First-principles data

At the r²SCAN level, Zn2Be2SeS3 (Pmn21) shows a shear modulus G of 46 GPa and a Young's modulus E of 117 GPa. At the PBE0 level, tetragonal AgInS2 shows a net spin moment of 0.00 μB/atom. According to r²SCAN, intermetallic Sc2Ir3Ga (No. 65) has an E_form of -0.93 eV atom⁻¹. According to r2SCAN+rVV10, Al1 Mg6 Sb1 Te7 Zn1 (No. 31) has an E_form of -0.86 eV atom⁻¹.